CsSrMnCrN4 (Pbcm, no. 57) / DFT (r2SCAN) / ρ 4.75 g cm⁻³ / decomposition energy (negative if stable) 44 meV per atom / crystal binding energy relative to isolated atoms 4.23 eV/atom / electronic DOS g(E_F) 0.15 per eV per atom
Ca2Al6O11 (P42/mnm, no. 136) / DFT (r2SCAN) / ρ 3.92 g cm⁻³ / decomposition energy (negative if stable) 27 meV per atom / crystal binding energy relative to isolated atoms 6.29 eV/atom
Au8RuV7O32 (Cmm2, no. 35) / r2SCAN+U+rVV10 / ρ 6.92 g cm⁻³
HfNi6Pd4ZnAl8 (I-4, no. 82) / DFT (r2SCAN) / ρ 7.78 g cm⁻³ / decomposition energy (negative if stable) 82 meV per atom / crystal binding energy relative to isolated atoms 4.70 eV/atom / electronic DOS g(E_F) 0.36 per eV per atom
GdBe2Ge2 (I4/mmm, no. 139) / DFT (r2SCAN) / ρ 6.70 g cm⁻³ / decomposition energy (negative if stable) 89 meV per atom / crystal binding energy relative to isolated atoms 4.22 eV/atom / electronic DOS g(E_F) 0.29 per eV per atom
Sr7Ru12O36(O2)2 (P1, no. 1) / DFT (r2SCAN) / ρ 4.95 g cm⁻³ / decomposition energy (negative if stable) 24 meV per atom / crystal binding energy relative to isolated atoms 5.04 eV/atom
CaLu2O4 (P4122) / DFT (r2SCAN) / ρ 7.36 g cm⁻³ / decomposition energy (negative if stable) 79 meV per atom / crystal binding energy relative to isolated atoms 6.76 eV/atom [experiment: CaLu2O4 (CaFe2O4 type, Pnma): density = 8.09 g/cm³ (single crystal, X-ray diffraction)]
MoB2O4 (I-42d, no. 122) / r2SCAN+U / ρ 4.28 g cm⁻³ / decomposition energy (negative if stable) 82 meV per atom
NbNi5Cu2Te2 (I4/mmm, no. 139) / DFT (r2SCAN) / ρ 8.84 g cm⁻³ / decomposition energy (negative if stable) 117 meV per atom / crystal binding energy relative to isolated atoms 4.30 eV/atom / electronic DOS g(E_F) 0.44 per eV per atom
Ti4Sb7Se17 (P1, no. 1) / r2SCAN+D4 / ρ 5.15 g cm⁻³ / decomposition energy (negative if stable) 55 meV per atom / electronic DOS g(E_F) 0.17 per eV per atom
Mg26TiO27 (Fm-3m, no. 225) / DFT (r2SCAN) / ρ 3.65 g cm⁻³ / decomposition energy (negative if stable) 29 meV per atom / crystal binding energy relative to isolated atoms 5.27 eV/atom
PrNdF6 (P321) / DFT (r2SCAN) / ρ 6.37 g cm⁻³ / decomposition energy (negative if stable) 1 meV per atom
calcite-type CrBO3 / DFT (r2SCAN) / ρ 4.26 g cm⁻³ / decomposition energy (negative if stable) -35 meV per atom / crystal binding energy relative to isolated atoms 6.16 eV/atom
NdTa3O9 (P21/m) / DFT (r2SCAN) / ρ 8.24 g cm⁻³ / decomposition energy (negative if stable) -5 meV per atom
MgPdTeO6 (P321, no. 150) / DFT (r2SCAN) / ρ 5.97 g cm⁻³ / decomposition energy (negative if stable) -14 meV per atom / crystal binding energy relative to isolated atoms 4.14 eV/atom
Cs2KLuH6 (Fm-3m, no. 225) / DFT (r2SCAN) / ρ 3.77 g cm⁻³ / crystal binding energy relative to isolated atoms 2.47 eV/atom